DFT results

We ran HSE06-D3(BJ)//r²SCAN+rVV10 on the reaction Cl* + H* → HCl(g) (recombinative desorption) with one atom from each of two neighbouring top atoms that aren't dimerised (SiH-Cl and GeH-H) on Si(001)-(2×1) with all other surface sites capped by H (2.36 nm² supercell) (remark: r2SCAN+rVV10 missed its lab check on barriers; a lower path may exist) and found that its forward activation energy is 2.06 eV and its reverse barrier from the adsorbed products is 1.45 eV.
When the etch step (*O)SiF3 + CF4(g) → *OCF3 + SiF4(g) (CF4 breaking the last Si-O back bond; once the site has reacted with 2 HF) on α-cristobalite SiO2(101) surface with a coverage of 4.9 F/nm² (cell area 1.63 nm²) is calculated with HSE06-D3(BJ)//r²SCAN+rVV10 with a CCSD(T) cluster correction (remark: r2SCAN+rVV10 missed its lab check on barriers), the barrier height ΔE‡ above the adsorbed pre-reaction complex is 3.87 eV, the E(TS) − E(separated reactants) is 3.77 eV, the reverse barrier from the adsorbed products is 3.96 eV and the largest forward energy span between any two states of the reaction profile, including desorption is 3.87 eV.